Pd4Cu3 [C2/m] by r2SCAN meta-GGA -> crystal density 10.77 g/cm^3, E_compound − E_competing phases 23 meV per atom, cohesive energy of the solid 4.10 eV/atom, density of states at the Fermi level 0.73 per eV per atom
RbZnScTe3 [Cmcm] by HSE06 with independent particles -> independent-particle optical dielectric constant from the HSE06 band structure 6.84, optical absorption coefficient at 248 nm (HSE06 bands) 70.93 per μm
beta-diniobium nitride by r2SCAN meta-GGA -> r2SCAN square-wire resistivity ρ (w = 8 nm, T = 300 K, any SOC correction included) 38.2 uOhm cm, Drude relaxation time at 300 K (r2SCAN, with any spin-orbit correction) 9.9 fs, resistivity due to phonon scattering at 77 K, calculated with Ziman's formula 4.22 uOhm cm, Drude plasma frequency from r2SCAN, SOC-corrected where applicable 3.89 eV, relative increase in electron-phonon resistivity with temperature at 300 K in r²SCAN (spin-orbit correction included, if any) 0.385 % per K, resistivity anisotropy ρ_max/ρ_min (r2SCAN, with any spin-orbit correction) 1.34
As1 Cd1 P1 Sn1 [I212121, no. 24] by r2SCAN meta-GGA -> shear elastic modulus 28 GPa, Young's modulus 74 GPa
CuZnAlTe3 [Cm] by HSE06 hybrid DFT -> computed E_g 1.80 eV
Al1 Te3 Y1 [Ama2, no. 40] by r2SCAN+rVV10 -> net spin moment 0.00 Bohr magnetons per atom
Mn1 Si2 Y2 [C2/m, no. 12] by Meep, on r2SCAN -> polarization extinction ratio (PER) of the wire grid at 365 nm 26.5 dB, pass-axis transmittance of the wire grid at 365 nm 65 %
Ta2Pt3Se8 [Pbam] by phonons at Γ and the response to a field (r2SCAN) -> relative permittivity ε_r (static, AMSET input) 14.2, effective polar optical phonon energy 11 meV
Co8 Fe1 [I4/mmm, no. 139], (411)-oriented surface by r2SCAN meta-GGA -> surface energy σ 2.63 J m-2
Mg4ZnSe5 [P21], temperature: 900, bands: hse06, carriers: electrons, doping: 19 by perturbation theory (r2SCAN) -> optical dielectric constant (AMSET input) 4.6
Cr1 In1 Mg1 S4 [Imma, no. 74] by r2SCAN, with PBEsol+U's ε∞ -> static dielectric constant 11.6
As2 K2 Si1 [Ibam, no. 72] by r2SCAN meta-GGA -> lattice thermal conductivity along the a axis at 300 K from the Boltzmann transport equation with r2SCAN 1.12 W m-1 K-1, phonon thermal conductivity along b at 300 K from r²SCAN Boltzmann transport calculations 0.87 W m-1 K-1, lattice contribution to the c-axis thermal conductivity at 300 K from Boltzmann transport theory at the r2SCAN level 2.80 W m-1 K-1, phonon mean free path at 50% cumulative lattice thermal conductivity at 300 K (BTE, r2SCAN) 16.6 nm, lattice contribution to the thermal conductivity at 300 K (directional average, single isotope per element, r2SCAN + BTE) 1.62 W m-1 K-1, relative weight of four-phonon processes in the scattering of heat-conducting phonons at 300 K (r2SCAN Boltzmann transport) 11.6 %
C16 Zr2Ni by r2SCAN meta-GGA -> B_0 123 GPa [measured: bulk modulus = 119 GPa (CuAl2 (C16) type, extrapolated to 0 K)]
Mg2 O8 Si3 [C2/m, no. 12] by HSE06 hybrid DFT -> computed E_g 7.41 eV
Bi1 Sb2 Se4 [Cmcm, no. 63], (012)-oriented surface by r2SCAN+rVV10 -> vacuum work function 4.23 eV
Al1 In2 N3 [Cmc21, no. 36], start: r²SCAN by G₀W₀@r2SCAN -> minimum direct band gap E_g (G0W0 on r2SCAN) 2.25 eV, energy difference between the lowest direct and fundamental quasiparticle gaps (G₀W₀, r²SCAN starting point) 0.00 eV